Simulation summary

With r2SCAN+U, we obtain for LiCu2BP2O10H2 (No. 15) a main component Vzz of the EFG tensor at B of -0.28 ×10²¹ V/m², an asymmetry parameter of the electric field gradient at B of 0.97, a size of the B NMR quadrupolar coupling CQ of 0.278 MHz, a highest-frequency B NQR line of 0.159 MHz, a main component Vzz of the EFG tensor at P of 2.39 ×10²¹ V/m² and an asymmetry parameter of the electric field gradient at P of 0.34. Calculations on BiRbBr4 (No. 15) with r2SCAN+rVV10 yield a main component Vzz of the EFG tensor at Rb of -2.41 ×10²¹ V/m², an asymmetry parameter of the electric field gradient at Rb of 0.29, a size of the Rb NMR quadrupolar coupling CQ of 7.78 MHz, a highest-frequency Rb NQR line of 3.94 MHz, a main component Vzz of the EFG tensor at Bi of 3.79 ×10²¹ V/m² and an asymmetry parameter of the electric field gradient at Bi of 0.06. Calculations on Lu5As2O10Cl (No. 12) with r²SCAN yield a main component Vzz of the EFG tensor at As of -24.9 ×10²¹ V/m², an asymmetry parameter of the electric field gradient at As of 0.20, a size of the As NMR quadrupolar coupling CQ of 187 MHz, a highest-frequency As NQR line of 94.2 MHz, a main component Vzz of the EFG tensor at Cl of 4.46 ×10²¹ V/m² and an asymmetry parameter of the electric field gradient at Cl of 0.41. With r²SCAN, we obtain for Sn3Sc9C2 (No. 164) a main component Vzz of the EFG tensor at C of -0.02 ×10²¹ V/m². Calculations on NpMg2AgO6 (No. 146) with r²SCAN yield a main component Vzz of the EFG tensor at Ag of 3.64 ×10²¹ V/m² and an asymmetry parameter of the electric field gradient at Ag of 0.00. With r²SCAN, we obtain for HfTl2Si3O9 (No. 176) a main component Vzz of the EFG tensor at Tl of 9.37 ×10²¹ V/m², an asymmetry parameter of the electric field gradient at Tl of 0.00, a main component Vzz of the EFG tensor at Hf of -4.48 ×10²¹ V/m², an asymmetry parameter of the electric field gradient at Hf of 0.00, a size of the Hf NMR quadrupolar coupling CQ of 365 MHz and a highest-frequency Hf NQR line of 78.2 MHz. With r²SCAN, we obtain for Al4Mo2Gd (No. 139) a main component Vzz of the EFG tensor at Gd of 3.25 ×10²¹ V/m², an asymmetry parameter of the electric field gradient at Gd of 0.00, a size of the Gd NMR quadrupolar coupling CQ of 99.8 MHz, a highest-frequency Gd NQR line of 49.9 MHz, a main component Vzz of the EFG tensor at Mo of -10.8 ×10²¹ V/m² and an asymmetry parameter of the electric field gradient at Mo of 0.00. With r2SCAN+rVV10, we obtain for C32H36Al2Cl2CrN2S2 (No. 2) a main component Vzz of the EFG tensor at N of -6.76 ×10²¹ V/m², an asymmetry parameter of the electric field gradient at N of 0.91, a size of the N NMR quadrupolar coupling CQ of 3.34 MHz, a highest-frequency N NQR line of 3.27 MHz, a main component Vzz of the EFG tensor at Cr of -4.92 ×10²¹ V/m² and an asymmetry parameter of the electric field gradient at Cr of 0.98. Calculations on HfAgCsCl6 (No. 163) with r2SCAN+rVV10 yield a main component Vzz of the EFG tensor at Hf of -1.97 ×10²¹ V/m², an asymmetry parameter of the electric field gradient at Hf of 0.00, a size of the Hf NMR quadrupolar coupling CQ of 161 MHz, a highest-frequency Hf NQR line of 34.4 MHz, a main component Vzz of the EFG tensor at Cl of 5.73 ×10²¹ V/m² and an asymmetry parameter of the electric field gradient at Cl of 0.68. With r²SCAN, we obtain for Sr8MgCu2 (C2/m) a main component Vzz of the EFG tensor at Mg of -0.99 ×10²¹ V/m², an asymmetry parameter of the electric field gradient at Mg of 0.42, a size of the Mg NMR quadrupolar coupling CQ of 4.74 MHz, a highest-frequency Mg NQR line of 1.38 MHz, a main component Vzz of the EFG tensor at Cu of -0.74 ×10²¹ V/m² and an asymmetry parameter of the electric field gradient at Cu of 0.80. With r²SCAN, we obtain for TlKGe2O6 (No. 15) a main component Vzz of the EFG tensor at Ge of -7.56 ×10²¹ V/m², an asymmetry parameter of the electric field gradient at Ge of 0.30, a size of the Ge NMR quadrupolar coupling CQ of 35.8 MHz and a highest-frequency Ge NQR line of 5.93 MHz. With r²SCAN, we obtain for Y2CTe (No. 160) a main component Vzz of the EFG tensor at C of 0.24 ×10²¹ V/m², an asymmetry parameter of the electric field gradient at C of 0.00, a main component Vzz of the EFG tensor at Te of 10.6 ×10²¹ V/m² and an asymmetry parameter of the electric field gradient at Te of 0.00.